Simulation summary

Compound	Space group	Case	Theory	Remark	Electron affinity [eV]	lab value
C9H7AgBF4N7	P21/m	(101) surface, ending in 2 F over F, B, 4 H and 4 C, from the bulk band edges	HSE	-	3.7	-
sodium hexafluoroantimonate(V)	Fm-3m, No. 225	(1 0 0) slab, F termination above NaSbF4, from the bulk band edges	r²SCAN	-	4.3	-
PtP2O6	Pmna, No. 53	(0 1 0) slab, a half-occupied layer of Pt termination above 2 O, from the bulk band edges	HSE	-	4.1	-
tantalum nickel sulfide Ta2Ni3S8	Pbam, No. 55	(0 1 0) slab, S termination above Ni and S, from the bulk band edges	HSE	-	5.2	-
InGaN2	Pmc21	(010) surface, ending in N over Ga, from the bulk band edges	r²SCAN	-	5.2	-
Ba3Sr3As2P4	P-62m	(10-11) surface, ending in half a plane of Sr over Ba, from the bulk band edges	r2SCAN+rVV10	-	2.0	-
potassium terbium copper sulfide KTb2CuS4	Cmcm, No. 63	(0 0 1) slab, KCuS termination above S, from the bulk band edges	HSE	4f levels left out	3.1	-
rubidium tungsten chloride RbW3Cl9	P-3, No. 147	(10-10) slab, 2 Cl termination above Cl, from the bulk band edges	r2SCAN+U	-	4.4	-
2H-AuAlO2	P63/mmc	(10-11) surface, ending in O over Au (out of AuO) and Al, from the bulk band edges	r²SCAN	-	4.7	-
Sr6ScGa(BO3)6	R-3, No. 148	(11-20) slab, SrO termination above Sr, from the bulk band edges	r²SCAN	-	-1.0	-
indium molybdenum oxide InMoO4	Cmmm, No. 65	(1 0 0) slab, O termination above InMoO2, from the bulk band edges	HSE	-	5.1	-
intermetallic Sr2CaBi2	P-3m1, No. 164	(10-11) slab, Sr termination above Bi, from the bulk band edges	HSE	-	2.2	-
TlIn3S5	C2/m	(001) surface, ending in half a plane of In over S, from the bulk band edges	HSE	-	3.6	-
Cu2ZrTe2Se	C2/m, No. 12	(2 0 -1) slab, Se termination above Te, from the bulk band edges	r²SCAN	-	4.2	-
mercury zinc selenide HgZnSe2	Pna2_1, No. 33	(1 1 0) slab, Se termination above Zn, from the bulk band edges	HSE	-	4.9	-
half-Heusler GdPtSb	-	(1 1 1) slab, Gd termination above Pt, from the bulk band edges	r²SCAN	-	2.3	-
stannite-type copper manganese tin selenide	-	(0 0 1) slab, a half-occupied layer of Cu termination above 2 Se, pattern: 2 of 2 that end so, from the bulk band edges	HSE	-	4.5	-
lanthanum bismuth oxide La3BiO7	Cmcm, No. 63	(0 0 1) slab, 2 O termination above LaBi, from the bulk band edges	r²SCAN	-	4.0	-
Zn2O(SO4)	C2/m, No. 12	(1 0 0) slab, 2 O termination above Zn, from the bulk band edges	HSE	-	3.0	-
strontium manganese oxide Sr2Mn2O5	Pbam, No. 55	(0 1 0) slab, a half-occupied layer of O termination above O and Mn, from the bulk band edges	HSE	-	3.1	-
mercury zinc telluride HgZnTe2	I-42d, No. 122	(0 0 1) slab, Hg (out of HgZn) termination above 2 Te, from the bulk band edges	r2SCAN+rVV10	-	4.4	-
Sr6Se5S	C2/m, No. 12	(1 3 1) slab, Sr6Se5S termination above Sr6Se5S, from the bulk band edges	r2SCAN+rVV10	-	2.2	-
bismuth molybdenum oxide Bi14MoO24	P1, No. 1	(1 1 2) slab, BiO termination above Bi2O2 and BiO3, from the bulk band edges	r²SCAN	-	2.3	-
rhombohedral barium titanium oxide	R3m, No. 160	(11-20) slab, a half-occupied layer of O termination above BaTiO, from the bulk band edges	r²SCAN	-	3.4	BaTiO3 (P4mm): electron affinity = 3.82 eV